Calculated properties

B2H6 adsorbed on bare TiN(111), ending in Ti (coverage 1.08 per nm², reacted: split into 2 × BH2 (on Ti) and 2 × H (on Ti), 4 B-H bonds opened) was studied in RPBE (remark: may include a change of the slab's magnetic state; the slab's magnetism is unchecked), where its shortest bond from adsorbate B to surface Ti equals 2.11 Å.